Computed values

According to HSE06 fit to orders, zircon gadolinium orthovanadate (transition: Néel) has a molecular-field Néel point (HSE06 fit to ordered spin states) of 3 K, a Weiss temperature θ from exchange constants fitted to HSE06 spin-configuration energies of -3 K, a HSE06 spin-wave bandwidth from exchange constants fitted to magnetic orderings of 0.000 meV and a HSE06 magnon velocity vm by the energy-mapping method of 0.1 km s⁻¹.